Computed values

Q: What does r²SCAN give for amorphous 63.9In2O3·27.9SnO2·8.2GeO2 (remark: a learned potential made the glass)?
A: The low-frequency dielectric constant is 15.0.

Task: estimate the r²SCAN result for amorphous Si43C21N27H9 (at.%, density 2.429 g/cm³) (remark: a learned potential made the glass).
Answer: low-frequency dielectric constant 8.67

Q: What does r²SCAN give for amorphous Si29Ge23S24Se24 (remark: a learned potential made the glass)?
A: The low-frequency dielectric constant is 9.59.

Task: estimate the r²SCAN result for amorphous Ge13As31Se56 (remark: a learned potential made the glass).
Answer: low-frequency dielectric constant 10.2

Task: estimate the r²SCAN result for amorphous TiO2 (remark: a learned potential made the glass).
Answer: low-frequency dielectric constant 33.7

Q: What does r²SCAN give for amorphous Sb12Te58Se30 (remark: a learned potential made the glass)?
A: The low-frequency dielectric constant is 38.5.

Task: estimate the r²SCAN result for amorphous Sn46Ga35In19 oxide (remark: a learned potential made the glass).
Answer: low-frequency dielectric constant 14.4

Q: What does r²SCAN give for amorphous Si0.88Al0.12O0.685N0.837 (remark: a learned potential made the glass)?
A: The low-frequency dielectric constant is 6.79.